At the r2SCAN+D3(BJ)-ATM level, the AlInCu2O4(10-10) surface (space group P-3m1, trigonal) (thickness t = 8.0 Å) (remark: doubtful: it includes the strain energy of another functional's geometry) shows a surface energy per unit area of 0.85 J m⁻².
At the DFT-r2SCAN level, the NbTaHfC3(010) surface (space group Imm2, orthorhombic) (thickness t = 6.7 Å) shows a surface energy per unit area of 1.65 J m⁻².
According to DFT-r2SCAN, the Pd2LaGe2(100) surface (space group I4/mmm, tetragonal) (thickness t = 4.4 Å) (remark: doubtful: it includes the strain energy of another functional's geometry) has a surface energy per unit area of 1.21 J m⁻².
According to r2SCAN+rVV10, the rock-salt yttrium monosulfide(001) surface (space group Fm-3m, cubic) (thickness t = 13.8 Å) (remark: doubtful: it includes the strain energy of another functional's geometry) has a surface energy per unit area of 0.80 J m⁻².
According to DFT-PBE, the PtIrGe2(010) surface (space group Pmc2_1, orthorhombic) (thickness t = 6.3 Å) has a surface energy per unit area of 1.64 J m⁻².
At the PET-OMat-S (machine-learned potential) level, the (11-20) surface of Cd2NF (space group R-3m) (5.2 Å film) shows a surface energy per unit area of 0.85 J m⁻².
At the DFT-PBE level, the (11-20) surface of Y3Si2I (space group P-3m1) (4.1 Å film) (remark: doubtful: it includes the strain energy of another functional's geometry) shows a surface energy per unit area of 1.03 J m⁻².
At the WC level, the WVGe2Si2(010) surface (space group Cmmm, orthorhombic) (thickness t = 8.0 Å) (remark: doubtful: it includes the strain energy of another functional's geometry) shows a surface energy per unit area of 1.92 J m⁻².